[a thermal average over PBEsol's bands (fitted to HSE06's, with spin-orbit coupling)] tetragonal BeCd2HgTe4 in P-4m2, no. 115, carriers: holes: hole conductivity effective mass (HSE06 bands) = 0.304 mₑ
[a thermal average over PBEsol's bands (fitted to HSE06's, with spin-orbit coupling)] InAl4Sb5 in I-4, carriers: holes: hole conductivity effective mass (HSE06 bands) = 0.385 mₑ